With MACE-MPA-0 (machine-learned potential), we obtain for Mg2YCo2 in I4/mmm a lowest zone-centre optic mode frequency (negative when imaginary) of 103.4 cm^-1.
With GGA-PBEsol, we obtain for Sr2InSi in Amm2 a lowest zone-centre optic mode frequency (negative when imaginary) of 83.95 cm^-1.
With rVV10, we obtain for BiSbSe3 in P2/m an E_f of -0.3 eV atom⁻¹.
Calculations on rhombohedral Zn3In2O6 in R3m, No. 160 with r²SCAN+rVV10 yield an E_f of -1.7 eV atom⁻¹.
With HSE06, we obtain for cubic TiIrZnAl in F-43m, No. 216 ([111] axis strained uniaxially by -1%) a calculated VBM–CBM gap of 0.7 eV.
Calculations on orthorhombic La2Zn3Ge in Pmm2, No. 25 with r²SCAN+SOC yield a calculated VBM–CBM gap of 0.0 eV.
With r²SCAN, we obtain for cubic MnPd2Ga in Fm-3m, No. 225 a N(E) within ~0.2 eV of E_F of 0.425 states/eV per atom, a mean Fermi velocity ⟨v_F⟩ of 7.754 10⁵ m/s, an electron spin polarization in an energy window around E_F of -17.92 % and a largest on-site spin moment of 4.186 μB.
Calculations on tetragonal BeHg2MgTe4 in I-4, No. 82 with MACE-MPA-0 (machine-learned potential) yield an E_f of -0.4 eV atom⁻¹.